Computed values

crystal; symmetry; case; functional; Néel temperature in the mean-field approximation from a fit to HSE06 energies of magnetic configurations [K]; θ_CW (HSE06, fit to magnetic configurations) [K]; magnon band width W_mag (HSE06 fit to spin configurations) [meV]; magnon speed from a fit to HSE06 energies of magnetic configurations [km s⁻¹]
MgMoO3; Pnma, no. 62; transition: Néel; HSE06 fit to orders; 298; 147; 149; 11.5
InV3O8; C2, no. 5; transition: Néel; HSE06 fit to orders; 52; -33; 10; 2.8